Calculated properties

[HSE06] beta-Si3N4, N vacancy, N site type: 3 × Si at mean 1.73 Å, spin polarization 1 μB at q = +2 and 0 μB at q = +1 (remark: one charge is never the lowest (negative U)): generalized coordinate change ΔQ, charge states +2/+1 = 2.93 amu^½ Å, max. atomic displacement, +2/+1 = 0.30 angstrom
[HSE06] monoclinic HfO2 in P21/c, Te on O's site, on the O site with 4 Hf neighbours at a mean 2.20 Å, net spin 0 μB at charge +4 and 1 μB at charge +3 (remark: it has rearranged away from the named sites; one charge is never the lowest (negative U); an unsure charge correction): generalized coordinate change ΔQ, charge states +4/+3 = 3.83 amu^½ Å, max. atomic displacement, +4/+3 = 0.26 angstrom
[HISS] Si-I, Ag on a lattice site, spin-polarized, total moment 2 μB at charge state +1 and 1 μB at charge state 0 (remark: the spin is unsure): generalized coordinate change ΔQ, charge states +1/0 = 1.75 amu^½ Å, max. atomic displacement, +1/0 = 0.11 angstrom
[r2SCAN] α-quartz SiO2, P atom occupying an O lattice site, μ_tot(q = +2) = 1 μB, μ_tot(q = +1) = 2 μB, q = +1 in a metastable atomic configuration (remark: it has rearranged away from the named sites): generalized coordinate change ΔQ, charge states +2/+1 = 8.44 amu^½ Å, max. atomic displacement, +2/+1 = 0.74 angstrom
[DD-r2SCAN] hexagonal GaN, Ge atom occupying a N lattice site, μ_tot(q = +4) = 1 μB, μ_tot(q = +3) = 2 μB, q = +4 in a metastable atomic configuration (remark: it has rearranged away from the named sites; one charge is never the lowest (negative U); the same atoms are lower as another defect; the spin is unsure): generalized coordinate change ΔQ, charge states +4/+3 = 7.09 amu^½ Å, max. atomic displacement, +4/+3 = 0.71 angstrom